First-principles data

At the r²SCAN level, the NbB/AlAs(110) interface shows a γ_int of 1.75 J m-2.
At the r²SCAN level, the PdGe/CdTe(001) interface shows a γ_int of 0.60 J m-2.
At the r²SCAN level, the Ru2Si/GaSb(100) interface shows a γ_int of 1.20 J m-2.
According to r²SCAN, ZrN on InGaP2(110) has a γ_int of 1.43 J m-2.